Simulation summary

crystal	system	method	remark	result
Al(110) slab, initially bare, with Br surface coverage of 1.1 atoms per square nanometre	0.90 nm² cell	r2SCAN+rVV10	-	Q_Bader (mean, before modification) of surface Al that ends up bonded to 1 added Br -0.07 e; ⟨q_Bader⟩ after modification, surface Al coordinated by 1 added Br 0.73 e; pre-modification average Al–Al back-bond distance (bonds that remain unbroken) at surface Al sites that bind 1 added Br 2.790 angstrom; mean d(Al–Al) of intact back bonds, post-modification, surface Al with 1 added Br 2.844 angstrom
hydroxylated monoclinic HfO2(-111), with 2.3 terminal OH and 2.3 bridging OH per nm², after replacing 0.8 OH per nm² by F	1.31 nm² cell	r2SCAN+rVV10	-	Q_Bader (mean, before modification) of surface Hf that ends up bonded to 1 added F 2.72 e; ⟨q_Bader⟩ after modification, surface Hf coordinated by 1 added F 2.78 e; mean interatomic distance, prior to modification, along the Hf–O back bonds that stay intact, for surface Hf binding 1 added F 2.113 angstrom; final mean length of surviving Hf–O back bonds at surface Hf coordinated by 1 added F 2.185 angstrom
structurally rearranged NH2- and NH-functionalized amorphous Si3N4 that has adsorbed 3.4 HCl molecules per square nanometer	1.16 nm² cell	r2SCAN+rVV10	a rebuilt layer, which a real surface needn't reach; one patch of a glass that a learned potential made	Q_Bader (mean, before modification) of surface Si that ends up bonded to 1 added Cl 3.20 e; ⟨q_Bader⟩ after modification, surface Si coordinated by 1 added Cl 3.18 e; mean interatomic distance, prior to modification, along the Si–N back bonds that stay intact, for surface Si binding 1 added Cl 1.725 angstrom; final mean length of surviving Si–N back bonds at surface Si coordinated by 1 added Cl 1.709 angstrom
surface of amorphous Al2O3, initially clean, with HCl adsorbed at an areal density of 14.4 nm⁻²	1.11 nm² cell	r2SCAN+rVV10	a rebuilt layer, which a real surface needn't reach; one patch of a glass that a learned potential made	mean Bader charge before the modification, lifted surface O bonded to 1 H of the added atoms -1.72 e; final mean Bader charge on lifted surface O with 1 bonds to added H -1.54 e; mean d(O–Al) of intact back bonds before modification (lifted surface O bearing 1 added H) 1.754 angstrom; ⟨d(O–Al)⟩ after modification (unbroken back bonds, lifted surface O bound to 1 added H) 1.824 angstrom
Si(110)-H surface (one H on each top Si atom) at an adsorbed HCl coverage of 0.8 per nm²	1.25 nm² cell	r2SCAN+rVV10	a rebuilt layer, which a real surface needn't reach	Q_Bader (mean, before modification) of surface Si that ends up bonded to 1 added Cl 0.67 e; ⟨q_Bader⟩ after modification, surface Si coordinated by 1 added Cl 0.50 e; pre-modification average Si–Si back-bond distance (bonds that remain unbroken) at surface Si sites that bind 1 added Cl 2.346 angstrom; mean d(Si–Si) of intact back bonds, post-modification, surface Si with 1 added Cl 2.342 angstrom
rearranged bare (010)-oriented beta-Ga2O3 surface that has adsorbed 10.2 × 10¹⁴ HCl molecules/cm²	1.37 nm² cell	r2SCAN+rVV10	a rebuilt layer, which a real surface needn't reach	Q_Bader (mean, before modification) of surface Ga that ends up bonded to 1 added Cl 1.96 e; ⟨q_Bader⟩ after modification, surface Ga coordinated by 1 added Cl 2.00 e; mean interatomic distance, prior to modification, along the Ga–O back bonds that stay intact, for surface Ga binding 1 added Cl 1.954 angstrom; final mean length of surviving Ga–O back bonds at surface Ga coordinated by 1 added Cl 1.976 angstrom